Relaxed structures from a DFT study of interstitial N at the Frank partial of vacancy type in Si (Fd-3m)

They can include metastable forms and reference structures, such as a clean host or a free molecule. Learned potentials proposed many of the starting structures, and made any amorphous part.

The defect in the dipole's cell (NSi616, net moment 1 μB), relaxed in r2SCAN:
617
Lattice="21.269 -20.057 -2.2998 19.0102 20.057 1.6686 0 0 15.3992" pbc="T T T"
Si 34.03 -6.045 -0.554
Si 34.037 -3.65 -0.566
Si 36.272 -2.787 -0.581
Si 36.298 -0.392 -0.607
Si 31.852 -7.045 -0.524
Si 29.512 -3.048 -0.463
Si 29.711 -10.594 -0.428
Si 25.253 -10.159 -0.379
Si 25.283 -7.8 -0.382
Si 27.467 -6.787 -0.416
Si 20.741 -4.983 -0.354
Si 27.484 -4.407 -0.4
Si 22.946 -4.21 -0.367
Si 18.603 -1.137 -0.383
Si 29.611 -0.49 -0.352
Si 18.436 -17.277 -0.301
Si 20.709 -16.524 -0.317
Si 20.739 -14.173 -0.316
Si 22.995 -13.384 -0.341
Si 16.195 -13.313 -0.272
Si 16.205 -10.951 -0.273
Si 23.025 -11.032 -0.349
Si 18.486 -10.334 -0.311
Si 18.503 -8.015 -0.326
Si 20.744 -7.291 -0.349
Si 14.019 -6.88 -0.28
Si 14.036 -4.546 -0.321
Si 16.341 -4.168 -0.34
Si 22.866 -1.923 -0.339
Si 25.013 -1.131 -0.282
Si 11.76 -9.712 -0.174
Si 24.918 1.127 -0.242
Si 11.729 -7.324 -0.146
Si 7.357 -6.053 -0.068
Si 7.39 -3.635 -0.025
Si 9.659 -2.885 -0.033
Si 2.814 -0.379 0.067
Si 0.565 0.393 0.051
Si 7.309 0.44 0.148
Si 9.544 -0.349 0.254
N 28.253 0.371 0.423
Si 13.18 -1.369 1.274
Si 39.699 -0.378 1.339
Si 37.452 0.395 1.33
Si 30.724 -6.323 1.41
Si 30.739 -3.899 1.378
Si 32.932 -2.886 1.378
Si 15.458 -1.138 1.425
Si 33.124 -0.46 1.355
Si 30.971 0.37 1.374
Si 32.914 3.673 1.422
Si 32.934 6.088 1.442
Si 26.396 -10.878 1.541
Si 28.575 -9.876 1.502
Si 28.612 -7.485 1.496
Si 19.647 -1.917 1.534
Si 15.432 1.127 1.525
Si 30.668 2.906 1.455
Si 28.558 7.358 1.513
Si 28.523 9.745 1.538
Si 21.859 -17.286 1.607
Si 24.117 -16.488 1.593
Si 17.324 -14.121 1.646
Si 24.14 -14.125 1.582
Si 19.598 -13.422 1.615
Si 26.368 -13.255 1.555
Si 19.622 -11.084 1.61
Si 21.874 -10.32 1.581
Si 21.891 -7.991 1.575
Si 15.11 -7.746 1.64
Si 17.4 -7.237 1.602
Si 24.116 -7.156 1.553
Si 17.423 -4.939 1.584
Si 24.107 -4.836 1.563
Si 19.644 -4.223 1.572
Si 26.295 -3.918 1.559
Si 12.964 -3.655 1.602
Si 21.802 -1.152 1.568
Si 21.761 1.148 1.621
Si 17.54 1.949 1.586
Si 23.958 4.178 1.623
Si 26.26 4.554 1.591
Si 26.273 6.893 1.592
Si 21.786 8.039 1.644
Si 24.08 10.982 1.619
Si 24.092 13.343 1.638
Si 12.839 -10.64 1.734
Si 15.113 -10.09 1.659
Si 26.096 -1.639 1.723
Si 23.922 1.901 1.681
Si 17.359 4.227 1.672
Si 12.77 4.423 1.744
Si 19.559 5.005 1.651
Si 19.547 7.312 1.672
Si 14.987 7.81 1.72
Si 15.018 10.169 1.732
Si 21.799 10.358 1.654
Si 17.246 11.045 1.698
Si 17.275 13.397 1.707
Si 19.531 14.189 1.681
Si 19.558 16.539 1.696
Si 21.832 17.294 1.682
Si 8.412 -6.995 1.841
Si 10.656 -6.368 1.803
Si 10.66 -3.949 1.85
Si 12.797 6.802 1.765
Si 10.56 10.605 1.789
Si 3.972 -3.548 1.93
Si 6.244 -2.801 1.917
Si 10.689 3.145 1.945
Si 6.238 6.056 1.927
Si 8.416 7.057 1.894
Si 6.192 -0.388 2.049
Si 3.954 0.408 2.004
Si 3.992 2.801 1.967
Si 6.228 3.661 1.953
Si 27.871 -0.139 2.062
Si 10.56 0.678 2.234
Si 29.848 -0.779 3.144
Si 12.602 -0.122 3.14
Si 31.862 -7.056 3.335
Si 34.042 -6.057 3.305
Si 34.06 -3.666 3.301
Si 29.655 -3.212 3.338
Si 36.292 -2.791 3.278
Si 36.38 -0.398 3.282
Si 34.173 0.404 3.281
Si 34.053 2.821 3.33
Si 36.314 3.572 3.307
Si 29.712 -10.596 3.422
Si 27.486 -6.807 3.443
Si 16.468 -1.898 3.363
Si 18.615 -1.137 3.449
Si 14.213 1.584 3.438
Si 29.643 3.986 3.377
Si 29.633 6.404 3.416
Si 31.876 7.03 3.379
Si 20.716 -16.522 3.539
Si 20.743 -14.172 3.537
Si 22.998 -13.384 3.512
Si 23.027 -11.033 3.502
Si 18.48 -10.341 3.539
Si 25.257 -10.163 3.474
Si 18.494 -8.023 3.526
Si 25.291 -7.805 3.471
Si 20.733 -7.3 3.503
Si 20.724 -4.993 3.499
Si 14.036 -4.545 3.528
Si 27.528 -4.435 3.455
Si 16.343 -4.167 3.507
Si 22.923 -4.219 3.49
Si 22.752 -1.938 3.524
Si 18.567 1.163 3.499
Si 20.717 1.932 3.533
Si 27.337 3.668 3.513
Si 22.874 4.955 3.549
Si 25.179 7.769 3.52
Si 25.172 10.115 3.531
Si 27.445 10.673 3.477
Si 18.447 -17.275 3.559
Si 16.187 -13.321 3.577
Si 16.198 -10.959 3.578
Si 14.019 -6.879 3.57
Si 24.861 -1.124 3.603
Si 24.896 1.144 3.638
Si 13.97 3.87 3.641
Si 20.657 4.238 3.565
Si 16.159 4.823 3.607
Si 16.154 7.15 3.634
Si 22.89 7.255 3.559
Si 18.38 7.998 3.601
Si 18.399 10.331 3.615
Si 20.652 11.102 3.584
Si 20.678 13.441 3.599
Si 16.131 14.138 3.638
Si 22.955 14.147 3.57
Si 16.152 16.502 3.641
Si 18.409 17.302 3.626
Si 11.76 -9.712 3.675
Si 11.729 -7.324 3.703
Si 27.188 1.36 3.726
Si 11.662 7.496 3.705
Si 11.698 9.887 3.708
Si 13.878 10.888 3.666
Si 13.904 13.265 3.666
Si 7.356 -6.05 3.781
Si 7.388 -3.633 3.825
Si 9.658 -2.884 3.817
Si 9.557 6.324 3.817
Si 2.816 -0.379 3.919
Si 0.569 0.394 3.906
Si 7.362 2.876 3.881
Si 9.545 3.892 3.865
Si 7.307 0.44 4
Si 9.544 -0.347 4.105
Si 13.187 -1.368 5.121
Si 33.007 -0.436 5.149
Si 30.781 0.346 5.057
Si 32.928 -2.876 5.225
Si 39.723 -0.38 5.209
Si 37.489 0.397 5.213
Si 30.731 -6.349 5.278
Si 30.764 -3.933 5.265
Si 15.467 -1.136 5.269
Si 30.627 2.903 5.265
Si 32.894 3.655 5.261
Si 32.923 6.076 5.289
Si 24.118 -16.49 5.446
Si 24.14 -14.128 5.434
Si 26.368 -13.259 5.407
Si 26.396 -10.885 5.394
Si 21.875 -10.317 5.431
Si 28.578 -9.889 5.358
Si 21.894 -7.985 5.424
Si 28.617 -7.504 5.356
Si 24.121 -7.141 5.398
Si 17.413 -4.945 5.435
Si 24.12 -4.814 5.404
Si 19.63 -4.228 5.424
Si 26.311 -3.867 5.382
Si 19.599 -1.922 5.395
Si 21.738 -1.15 5.437
Si 15.427 1.129 5.359
Si 17.534 1.951 5.41
Si 26.252 4.562 5.437
Si 26.266 6.9 5.436
Si 28.555 7.357 5.356
Si 28.521 9.745 5.386
Si 21.859 -17.288 5.463
Si 17.317 -14.124 5.496
Si 19.594 -13.423 5.465
Si 19.621 -11.085 5.46
Si 15.106 -10.096 5.509
Si 15.103 -7.751 5.49
Si 17.392 -7.243 5.452
Si 12.965 -3.653 5.451
Si 26.073 -1.577 5.525
Si 21.713 1.15 5.471
Si 23.861 1.911 5.534
Si 17.355 4.229 5.517
Si 23.947 4.185 5.474
Si 19.554 5.008 5.493
Si 19.543 7.315 5.516
Si 21.781 8.042 5.485
Si 21.796 10.361 5.499
Si 17.247 11.044 5.549
Si 24.076 10.989 5.459
Si 24.09 13.349 5.483
Si 19.532 14.188 5.532
Si 19.56 16.539 5.547
Si 21.833 17.294 5.533
Si 12.833 -10.646 5.583
Si 12.772 4.423 5.594
Si 12.799 6.801 5.616
Si 14.989 7.808 5.571
Si 15.019 10.168 5.584
Si 10.564 10.598 5.645
Si 17.276 13.396 5.558
Si 8.412 -6.994 5.69
Si 10.657 -6.366 5.652
Si 10.661 -3.947 5.699
Si 27.71 0.121 5.743
Si 8.417 7.056 5.744
Si 3.971 -3.549 5.782
Si 6.243 -2.801 5.769
Si 3.991 2.8 5.819
Si 10.691 3.145 5.794
Si 6.227 3.661 5.804
Si 6.238 6.055 5.778
Si 6.189 -0.388 5.902
Si 3.949 0.407 5.86
Si 10.568 0.678 6.085
Si 29.687 -0.671 6.873
Si 12.614 -0.12 6.991
Si 29.582 -3.145 7.144
Si 36.283 -2.789 7.128
Si 36.32 -0.394 7.115
Si 34.088 0.404 7.098
Si 31.867 -7.065 7.199
Si 34.038 -6.05 7.155
Si 34.052 -3.654 7.151
Si 16.45 -1.901 7.221
Si 34.028 2.82 7.176
Si 36.298 3.569 7.155
Si 29.618 3.976 7.215
Si 31.865 7.022 7.226
Si 29.716 -10.603 7.276
Si 25.253 -10.163 7.322
Si 25.285 -7.804 7.317
Si 27.476 -6.801 7.284
Si 20.721 -4.996 7.346
Si 27.503 -4.423 7.288
Si 22.92 -4.22 7.333
Si 18.591 -1.136 7.314
Si 18.517 1.163 7.34
Si 14.229 1.585 7.29
Si 29.622 6.397 7.259
Si 27.443 10.676 7.325
Si 18.425 -17.279 7.409
Si 20.703 -16.527 7.388
Si 20.735 -14.176 7.387
Si 22.992 -13.386 7.361
Si 16.178 -13.325 7.427
Si 16.194 -10.962 7.427
Si 23.024 -11.034 7.352
Si 18.475 -10.344 7.389
Si 18.491 -8.026 7.375
Si 20.73 -7.302 7.351
Si 14.016 -6.881 7.42
Si 14.032 -4.547 7.378
Si 16.337 -4.17 7.358
Si 22.734 -1.941 7.365
Si 24.836 -1.118 7.421
Si 20.652 1.941 7.365
Si 27.308 3.686 7.369
Si 20.642 4.246 7.411
Si 22.857 4.97 7.393
Si 22.879 7.268 7.404
Si 25.164 7.795 7.352
Si 25.166 10.134 7.371
Si 20.653 11.099 7.435
Si 22.954 14.145 7.421
Si 11.757 -9.713 7.524
Si 24.811 1.149 7.493
Si 13.973 3.87 7.492
Si 16.162 4.82 7.458
Si 16.156 7.148 7.486
Si 18.383 7.996 7.452
Si 18.399 10.329 7.467
Si 13.881 10.883 7.52
Si 13.91 13.259 7.525
Si 20.677 13.439 7.451
Si 16.136 14.134 7.493
Si 16.159 16.497 7.501
Si 18.416 17.3 7.482
Si 11.727 -7.325 7.553
Si 7.357 -6.053 7.632
Si 27.09 1.387 7.574
Si 11.665 7.494 7.557
Si 11.701 9.883 7.563
Si 7.39 -3.634 7.675
Si 9.66 -2.885 7.667
Si 7.364 2.876 7.731
Si 9.546 3.892 7.714
Si 9.558 6.323 7.667
Si 2.816 -0.381 7.782
Si 0.568 0.392 7.777
Si 7.311 0.44 7.849
Si 9.548 -0.347 7.954
Si 30.695 0.37 8.873
Si 13.185 -1.366 8.977
Si 32.933 -0.422 8.984
Si 30.713 -6.31 9.113
Si 30.718 -3.874 9.085
Si 32.898 -2.86 9.065
Si 15.464 -1.137 9.13
Si 39.675 -0.379 9.062
Si 37.414 0.392 9.068
Si 30.601 2.913 9.111
Si 32.874 3.654 9.11
Si 32.913 6.074 9.138
Si 26.395 -10.881 9.241
Si 28.576 -9.882 9.203
Si 28.613 -7.493 9.196
Si 24.117 -7.142 9.246
Si 24.113 -4.815 9.25
Si 26.299 -3.863 9.225
Si 19.603 -1.924 9.25
Si 15.434 1.129 9.221
Si 28.546 7.359 9.201
Si 28.52 9.745 9.234
Si 21.857 -17.287 9.308
Si 24.116 -16.489 9.293
Si 17.306 -14.131 9.346
Si 24.139 -14.126 9.282
Si 19.586 -13.428 9.315
Si 26.368 -13.257 9.255
Si 19.616 -11.088 9.309
Si 21.871 -10.319 9.28
Si 21.891 -7.987 9.272
Si 15.103 -7.753 9.34
Si 17.392 -7.244 9.302
Si 17.412 -4.946 9.285
Si 19.63 -4.229 9.273
Si 12.965 -3.653 9.302
Si 26.031 -1.576 9.344
Si 21.744 -1.148 9.291
Si 21.618 1.151 9.301
Si 17.542 1.949 9.281
Si 23.736 1.935 9.347
Si 23.922 4.202 9.317
Si 26.216 4.633 9.255
Si 26.245 6.951 9.268
Si 21.783 8.04 9.342
Si 24.077 10.986 9.314
Si 24.091 13.346 9.335
Si 12.831 -10.647 9.433
Si 15.104 -10.097 9.359
Si 17.357 4.227 9.371
Si 12.773 4.423 9.446
Si 19.555 5.006 9.35
Si 19.545 7.313 9.37
Si 14.99 7.807 9.424
Si 15.019 10.167 9.439
Si 21.797 10.359 9.353
Si 17.248 11.042 9.403
Si 17.276 13.395 9.415
Si 19.532 14.187 9.386
Si 19.559 16.537 9.404
Si 21.832 17.292 9.388
Si 8.413 -6.997 9.541
Si 10.657 -6.367 9.503
Si 10.661 -3.948 9.549
Si 27.651 0.124 9.506
Si 12.798 6.802 9.47
Si 10.567 10.591 9.503
Si 3.975 -3.552 9.633
Si 6.246 -2.802 9.619
Si 10.691 3.147 9.645
Si 6.24 6.053 9.629
Si 8.419 7.052 9.596
Si 3.961 0.407 9.71
Si 3.994 2.8 9.669
Si 6.23 3.66 9.655
Si 6.198 -0.389 9.751
Si 10.566 0.68 9.935
Si 29.587 -0.655 10.713
Si 12.609 -0.118 10.844
Si 34.018 -6.033 11.008
Si 34.011 -3.635 11.007
Si 29.554 -3.123 10.997
Si 36.252 -2.785 10.982
Si 36.231 -0.392 10.984
Si 33.953 0.396 10.988
Si 33.996 2.813 11.03
Si 36.277 3.56 11.005
Si 29.71 -10.591 11.125
Si 31.836 -7.021 11.052
Si 27.474 -6.802 11.128
Si 27.501 -4.429 11.125
Si 16.464 -1.899 11.077
Si 26.877 1.538 11.141
Si 14.227 1.584 11.145
Si 29.592 3.984 11.062
Si 29.613 6.401 11.108
Si 31.859 7.02 11.076
Si 20.704 -16.524 11.234
Si 20.737 -14.174 11.234
Si 22.993 -13.385 11.209
Si 23.024 -11.033 11.2
Si 18.473 -10.346 11.239
Si 25.253 -10.161 11.17
Si 18.491 -8.027 11.225
Si 25.285 -7.803 11.163
Si 20.731 -7.302 11.201
Si 20.722 -4.996 11.196
Si 14.035 -4.546 11.229
Si 16.341 -4.168 11.21
Si 22.921 -4.22 11.183
Si 22.748 -1.942 11.222
Si 18.609 -1.137 11.175
Si 18.537 1.164 11.215
Si 27.271 3.786 11.168
Si 25.169 7.789 11.22
Si 25.168 10.129 11.231
Si 27.445 10.671 11.178
Si 18.429 -17.278 11.25
Si 16.17 -13.331 11.277
Si 16.191 -10.966 11.277
Si 14.018 -6.88 11.27
Si 24.852 -1.115 11.278
Si 24.663 1.148 11.281
Si 20.676 1.936 11.256
Si 13.974 3.868 11.344
Si 20.647 4.242 11.271
Si 16.163 4.819 11.311
Si 22.863 4.963 11.26
Si 16.159 7.146 11.338
Si 22.884 7.262 11.264
Si 18.385 7.994 11.305
Si 18.402 10.327 11.319
Si 20.655 11.098 11.287
Si 20.681 13.437 11.302
Si 16.128 14.14 11.346
Si 22.957 14.142 11.273
Si 18.403 17.301 11.335
Si 11.759 -9.713 11.375
Si 11.728 -7.325 11.403
Si 11.664 7.497 11.413
Si 11.698 9.889 11.424
Si 13.877 10.89 11.373
Si 13.9 13.269 11.381
Si 16.144 16.504 11.357
Si 7.358 -6.053 11.482
Si 7.391 -3.635 11.525
Si 9.661 -2.885 11.517
Si 9.559 6.323 11.521
Si 2.815 -0.381 11.621
Si 0.566 0.392 11.609
Si 7.366 2.876 11.582
Si 9.547 3.893 11.566
Si 7.313 0.439 11.7
Si 9.548 -0.348 11.805
Si 13.182 -1.367 12.826
Si 32.859 -2.845 12.936
Si 32.758 -0.412 12.908
Si 39.688 -0.379 12.89
Si 27.675 0.357 12.908
Si 30.286 0.402 12.87
Si 37.436 0.395 12.881
Si 30.686 -6.269 12.981
Si 30.663 -3.811 12.981
Si 15.461 -1.137 12.978
Si 30.542 2.928 12.979
Si 32.845 3.637 12.964
Si 32.902 6.064 12.99
Si 24.117 -16.489 13.141
Si 24.139 -14.126 13.131
Si 26.367 -13.254 13.104
Si 26.394 -10.878 13.091
Si 21.877 -10.312 13.129
Si 28.573 -9.873 13.054
Si 21.901 -7.977 13.12
Si 28.603 -7.481 13.052
Si 24.13 -7.127 13.094
Si 17.419 -4.942 13.135
Si 24.135 -4.795 13.096
Si 19.638 -4.226 13.125
Si 26.329 -3.831 13.062
Si 19.632 -1.92 13.11
Si 26.191 -1.516 13.136
Si 15.433 1.128 13.076
Si 17.541 1.949 13.142
Si 26.242 4.602 13.141
Si 26.257 6.928 13.137
Si 28.554 7.35 13.064
Si 28.523 9.74 13.088
Si 21.858 -17.287 13.154
Si 17.314 -14.125 13.192
Si 19.592 -13.422 13.163
Si 19.622 -11.082 13.158
Si 15.11 -10.092 13.209
Si 15.108 -7.748 13.19
Si 17.397 -7.24 13.152
Si 12.965 -3.653 13.152
Si 21.781 -1.151 13.159
Si 21.692 1.151 13.189
Si 17.358 4.227 13.224
Si 23.946 4.184 13.181
Si 19.558 5.004 13.205
Si 19.547 7.311 13.223
Si 21.786 8.039 13.197
Si 21.799 10.358 13.205
Si 24.08 10.982 13.17
Si 24.093 13.343 13.189
Si 19.533 14.187 13.233
Si 19.56 16.537 13.249
Si 21.834 17.292 13.234
Si 12.837 -10.641 13.283
Si 23.834 1.911 13.264
Si 12.773 4.42 13.296
Si 12.801 6.797 13.319
Si 14.99 7.807 13.273
Si 15.021 10.167 13.286
Si 17.249 11.043 13.251
Si 17.277 13.395 13.26
Si 8.413 -6.997 13.391
Si 10.657 -6.368 13.353
Si 10.661 -3.949 13.4
Si 8.416 7.059 13.445
Si 10.553 10.62 13.353
Si 3.974 -3.551 13.481
Si 6.245 -2.802 13.467
Si 3.993 2.801 13.516
Si 10.691 3.144 13.496
Si 6.228 3.662 13.503
Si 6.239 6.056 13.478
Si 6.193 -0.389 13.598
Si 3.956 0.408 13.554
Si 10.565 0.678 13.785
Si 12.607 -0.12 14.693
Si 34.05 0.401 14.771
Si 36.289 3.566 14.849
Si 16.459 -1.9 14.923
Si 27.183 1.398 14.885
Si 34.016 2.817 14.872
Si 31.873 7.029 14.93
Si 14.223 1.583 14.996
Si 27.329 3.702 15.045
Si 29.638 3.984 14.959
Si 29.633 6.4 14.977
Si 27.446 10.672 15.028
Si 18.551 1.163 15.068
Si 20.695 1.933 15.114
Si 20.654 4.239 15.122
Si 22.872 4.959 15.108
Si 22.889 7.258 15.115
Si 25.177 7.775 15.081
Si 25.172 10.119 15.086
Si 20.654 11.099 15.137
Si 22.957 14.143 15.123
Si 13.973 3.868 15.194
Si 16.162 4.82 15.161
Si 16.158 7.147 15.187
Si 18.384 7.995 15.155
Si 18.401 10.328 15.168
Si 13.877 10.89 15.215
Si 13.901 13.267 15.217
Si 20.68 13.438 15.151
Si 16.128 14.139 15.188
Si 16.146 16.503 15.192
Si 18.405 17.301 15.176
Si 11.662 7.496 15.254
Si 11.698 9.887 15.259
Si 7.363 2.876 15.43
Si 9.545 3.893 15.414
Si 9.557 6.324 15.367
